Computed values

hydroxylated (-111) face of monoclinic-phase HfO2 bearing 2.3 terminal and 2.3 bridging OH groups per square nanometer, Cl atom (bonded to Hf of the surface; accepting an H bond from O) of reacted GeCl4 (split into Cl3Ge (on Hf and O) and Cl (on Hf)), coverage 0.76 per nm²
functional: HSE06 ΔSCF on r²SCAN+rVV10 geometries
remark: its lab check passed, but had no case like this; other products may be lower
BE(Cl 2p3/2) relative to E_vac of the surface prior to adsorption (single-line experimental calibration): 202.86 eV